Simulation summary

## zinc-blende SiGe in F-43m, N on Si's site, an ordered alloy, charge +1, atom: Si with 4 Ge at 2.39 to 2.45 Å, 3.8 Å from the defect
r2SCAN ΔSCF results
remark: such values missed their lab check; one k-point can split like atoms by about 0.3 eV; the frozen core may make Si's shifts 10 to 20% too large
Si 2p core-level binding energy shift from the defect-free crystal: 0.27 eV
initial-state contribution to the Si 2p core-level shift relative to the perfect crystal: 0.29 eV
final-state term of the Si 2p CLS (referenced to the defect-free bulk): -0.02 eV

## the reaction CH3CH(CH3)OH* → CH3CH(CH3)O* + H* on Ir(111) precovered with 11.6 F per nm², 1.03 nm² cell
RPBE//rev-vdW-DF2 results
remark: any barrier to entering the layer is left out
apparent activation barrier, referenced to the gas-phase reactant: 0.72 eV

## bond-breaking step that turns adsorbed AlCl2I into adsorbed AlClI plus chlorine adatom on Al/Ir-terminated IrAl(110)
RPBE//rev-vdW-DF2 results
remark: this method puts whole depositions too far uphill
Δ_rE for separately adsorbed species: 0.33 eV

## amorphous InGaO_x (In/Ga = 1/1), 12 O atoms (those within 4 Å of the defect) at an O vacancy (charge 0; the missing O was bonded to 1 In and 2 Ga; nearest metals Ga at 1.4 Å, Ga at 1.6 Å, In at 2.6 Å, In at 3.8 Å and In at 3.9 Å)
DFT-r2SCAN results
remark: not checked against measurements; a learned potential made the glass
average defect-induced change in the initial-state O 1s binding energy of the same atoms: -0.06 eV

## wurtzite ZnO with Cd on 41.7% of the cation sites, stress-free, one quasi-random Zn28Cd20O48 cell, single domain
DFT-r2SCAN results
remark: the same calculation in r2SCAN+rVV10 missed its lab check; the gap is narrow, which makes responses unsure
d33 piezoelectric coefficient: 21.3 pm/V
d31 piezoelectric coefficient: -10.1 pm/V
d15 piezoelectric coefficient: -19.5 pm/V
film piezoelectric modulus d33,f under substrate clamping, along c: 8.56 pm/V

## dissociation of adsorbed CH3N(CH2)CH3 into adsorbed CH3N(CH2)CH2 and H on Pt(111)
harmonic transition-state theory on optB88-vdW//rev-vdW-DF2 results
remark: the same calculation in rev-vdW-DF2 missed its lab check on barriers
lg(k_fwd/s⁻¹) at 200 °C: 8.4
lg(k_fwd/s⁻¹) at 300 °C: 9.5
lg(k_fwd/s⁻¹) at 400 °C: 10.3
common logarithm of the rate constant of the back reaction in s⁻¹ per site, at 300 °C and unit coverages: 8.5

## MgO (magnesium monoxide), vacancy–vacancy defect pair (V_O–V_O), energetically preferred configuration in each charge state
DD-r2SCAN results
remark: not checked against measurements
charge-state +1 relaxation volume, Fermi level pinned to the valence band edge: 4.4 Å^3
relaxation volume ΔV_rel of the +1 charge state, Fermi energy at the conduction band edge: 14.8 Å^3

## isolated neutral Se–Zr diatomic system, lowest electronic state obtained, classical binary collision, repulsive part of the potential only, energy in the centre-of-mass frame
scalar-relativistic r2SCAN results
remark: not checked against measurements
transport cross section at 100 eV: 4.66 Å²
transport cross section at 300 eV: 2.86 Å²
transport cross section at 1000 eV: 1.50 Å²
transport cross section at 3000 eV: 0.802 Å²

## Mn(SiCl3)(CO)5 in the solid state, molecular solid, P21/c, 8 f.u. per primitive cell
rev-vdW-DF2 results
remark: this method missed its lab check on differences between like compounds; this functional's sublimation energies depend on the pseudopotentials
sublimation energy at 0 K without ZPE: 89.4 kJ/mol
ΔH_subl at T = 298 K: 83.4 kJ/mol
energy required to separate the crystal into isolated molecules frozen at their crystal geometry: 91.0 kJ/mol
conformational energy change from the in-crystal to the relaxed gas-phase geometry: -1.6 kJ/mol

## Cu2O(100) with 5.6×10¹⁴ cm⁻² bridging OH (copper native oxide model), reaction O-H* + RuCpEt(CO)2 → O-RuEt(CO)2* + CpH (RuCpEt(CO)2 = dicarbonyl(cyclopentadienyl)(ethyl)ruthenium), 1.43 nm² surface unit cell
r2SCAN+rVV10 results
remark: not checked against measurements
ΔE, separated reactants → adsorbed products: 0.28 eV
E(separated products) − E(separated reactants): 0.81 eV
reaction energy between isolated reactants and isolated products, surface annealed: 0.37 eV
reaction energy for desorption of the gaseous product: 0.53 eV

## gas-phase dissociative electron attachment e⁻ + BCl2(OSiMe3) → BCl2 + OSiMe3⁻
B2GP-PLYP-D3(BJ)//ωB97X-D3(BJ) results
remark: not checked against measurements
thermochemical threshold at 0 K: 3.57 eV

## a-InGaZnO (In:Ga:Zn = 5:1:3) with one O atom replaced by N, charge -1, as a nitride ion, with N bonded to Ga at 1.91 Å, Zn at 2.00 Å, In at 2.18 Å, In at 2.20 Å
DFT-r2SCAN results
remark: a learned potential made the glass
highest defect-mode frequency in the harmonic, fixed-host approximation: 661 cm-1
Bader effective charge of that N: -1.55 e

## pristine Ru(0001), reaction Hf(NO3)4 → Hf(NO3)4* (between the inhibitors) at a full inhibitor layer of acetylacetone (enol) (bound by Hacac → C5H7O2* + ½ H2; 2.5 per nm²), 1.57 nm² surface unit cell
r2SCAN+rVV10 results
remark: not checked against measurements; other bonds change too; the inhibitors move aside, over an unknown barrier
ΔE, separated reactants → adsorbed products: -3.68 eV

## hydroxylated monoclinic ZrO2(-111), with 2.3 terminal OH, 2.3 bridging OH and 2.3 H2O per nm², band of the O-H stretch of OH bonded to Zr (3 modes per cell), 1.3 nm² cell
r2SCAN+rVV10 results
remark: such values missed their lab check in r2SCAN+rVV10
intensity-weighted band centre (harmonic): 3793 cm-1
Morse-corrected vibrational frequency: 3606 cm-1
harmonic freq. (deuterated, H → D): 2760 cm-1

## aqueous cleavage of the Ga-O bond of [Ga(OH)3-OSi(OH)3]⁻ (a cluster model of a silicate of Ga) by H2O2 (keeping its O-O bond), 3 additional explicit water molecules, 1 M etchant, pathway in which the metal first binds the incoming group
r2SCAN-D4/SMD//B3LYP-D4 results
remark: this method missed its lab check; the change with temperature is unreliable; the metal has fewer neighbors than in many solids, so may react far more easily than its film; the metal may hold too few waters; ωB97M-V's barriers on metals are below measured ones; forms with a further bridge, which can be much lower, were left out
log10(k_Eyring/s⁻¹) per bond at 80 °C with 1 mol/L etchant: 5.0

## Cu (copper) in Fm-3m, shear plane (111), shear direction [-1-12], remaining stresses zero
DFT-r2SCAN results
strain energy at 1.4% shear strain: 0.3 meV per atom
strain energy at 3.5% shear strain: 1.8 meV per atom
strain energy at 7% shear strain: 7.6 meV per atom
strain energy at 10.5% shear strain: 18.2 meV per atom